hexagonal Ti₆Ga₂C [No. 189] by BEEF-vdW → mean density of states in a window of roughly ±0.4 eV centred on EF 0.925 states/eV per atom
orthorhombic AgInHfS₃ [No. 63], (110) surface plane, 3.5 Å film by DFT (r2SCAN) → average nearest-neighbor distance ⟨dNN⟩ 2.475 angstrom, extent of the slab's atomic coordinates along the surface normal 2.499 angstrom, shortest interatomic distance 2.395 angstrom
monoclinic Pd₈Cu₂In [No. 12], (100) surface plane, 13.2 Å film by DFT (r2SCAN) → WF 4.76 eV
orthorhombic Ba₃Sr₃Mg₂ [No. 71], (010) surface plane, 8.9 Å film by r²SCAN+SOC → mean density of states in a window of roughly ±0.2 eV centred on EF 1.275 states/eV per atom
rhombohedral MoPd₂ [No. 166], (0001) surface plane, 20.2 Å film by DFT (r2SCAN) → WF 4.17 eV
orthorhombic TaWS₄ [No. 59], ultrathin sheet, 1 layer by HSE06+D3(BJ) (remark: doubtful: it includes the strain energy of another functional's geometry) → E_form -0.97 eV/atom
orthorhombic Yb₅Ag₃ [No. 69], Y(Yb) center (9-fold site), 1 in 20 by DFT-PBEsol → unit-cell edge length a 10.85 angstrom, b 10.87 angstrom, lattice parameter c 14.15 angstrom, mean dopant-site bond length (CN = 9) 3.296 angstrom, volume change per atom -0.157 %
tetragonal Pd₅Sn₇ [No. 107] by SCAN → mean density of states in a window of roughly ±0.4 eV centred on EF 0.350 states/eV per atom
GaAl3AsSb3 [P3m1] by DFT-PBEsol → V/N 27.6 A^3/atom
trigonal MgZn₅Se₄Te₂ [No. 157], (10-10) surface plane, 12.4 Å film by DFT-PBEsol → valence band maximum below the vacuum level 5.62 eV
monoclinic Cd₃S₂O [No. 9] by optB88-vdW → mh* (harmonic average over directions) 0.252 m_e
hexagonal ZrNbAlC [No. 187] by SOGGA → theoretical VBM–CBM gap 0.00 eV
HfZrS₂Se₂, P(Se) center (site 1 of 4) in a sheet, 1 in 12 by DFT (r2SCAN) (remark: doubtful) → WF 6.35 eV
Ba2SrV3O9 [P-3m1] by DFT (r2SCAN) → mean density of states in a window of roughly ±0.4 eV centred on EF 0.349 states/eV per atom, DOS spin polarization near EF 90.91 %, largest on-site spin moment 0.927 μB
orthorhombic Pb₄SnS₄Se [No. 44] by hybrid DFT (HSE06) → unit-cell edge length a 4.225 angstrom, b 5.991 angstrom, lattice parameter c 21.16 angstrom, mass density 7.162 g/cm3, average nearest-neighbor distance ⟨dNN⟩ 2.949 angstrom, shortest interatomic distance 2.899 angstrom
tetragonal Ti₂InGa [No. 123], V(Ti)[0] center, 32-atom cell by r²SCAN+D3(BJ)-ATM → mean density of states in a window of roughly ±0.4 eV centred on EF 0.708 states/eV per atom
trigonal HfZr₄MoN₆ [No. 156] by hybrid DFT (HSE06) → mean density of states in a window of roughly ±0.4 eV centred on EF 0.297 states/eV per atom
tetragonal Ti₂MoBi [No. 123] by optB86b-vdW → mean density of states in a window of roughly ±0.4 eV centred on EF 0.775 states/eV per atom
tetragonal Y₄Ga₂N [No. 139], (001) surface plane, 14.8 Å film by PET-OMat-S (machine-learned potential) → surface energy σ 0.54 J/m²
Sr2CuO3 [Immm] by r²SCAN+SOC → mean density of states in a window of roughly ±0.4 eV centred on EF 0.124 states/eV per atom
rhombohedral InGaP₂ [No. 166], Cd(In) center, 1 in 8 by DFT (LDA) (remark: doubtful: the moment doesn't fit the electron count, so bands are partly filled on this k-mesh) → theoretical gap between the highest occupied and lowest unoccupied levels 0.000 eV
monoclinic Zr₄Se₃Te₅ [No. 6], ultrathin sheet, 1 layer by rVV10 → cleavage energy 0.41 J/m²
orthorhombic Nb₂WTiSi₄ [No. 25], Ta(W) center, 1 in 4 by DFT (r2SCAN) → substitutional energy -0.64 eV
tetragonal CaMg₂Cu₄ [No. 139], (100) surface plane, 16.4 Å film by DFT (r2SCAN) → WF 4.08 eV
thenardite-type Cd₂SiO₄, (001) surface plane, 5.9 Å film by MS-B86bl → valence band maximum below the vacuum level 6.55 eV
hexagonal SrZnOTe [No. 186], (11-20) surface plane, 8.3 Å film by HISS (remark: doubtful: it includes the strain energy of another functional's geometry) → surface energy σ 0.46 J/m²
D019 Ni₃In, Pb(In) center, 1 in 6 by SevenNet-0 (machine-learned potential) → substitutional energy 0.80 eV
TaCo2 [Fd-3m], W substituting for Ta, 1 in 8 by DFT (LDA) (remark: doubtful) → M_tot per cell 2.804 μB
Ca2Mg3ZnIn [P-1] by PET-MAD-S 1.6 (machine-learned potential) → E_form -0.26 eV/atom
monoclinic IrBiP [No. 14], (001) surface plane, 8.8 Å film by vdW-DF3-opt1 → theoretical VBM–CBM gap 0.00 eV
AuAg4In [P3m1] by PET-OMat-S (machine-learned potential) (remark: without LO-TO splitting) → top zone-centre optical mode 156 1/cm
orthorhombic Ag₂PO₄ [No. 70], (001) surface plane, 8.9 Å film by hybrid DFT (HSE06) → WF 7.41 eV